First-principles data

| formula | space group | functional | result |
|---|---|---|---|
| Zr3Si3N8 | C2 | PBEsol | theoretical smallest direct gap 1.534 eV |
| Al2CS | R-3m | SevenNet-l3i5 (machine-learned potential) | volume 13 Å³ per atom |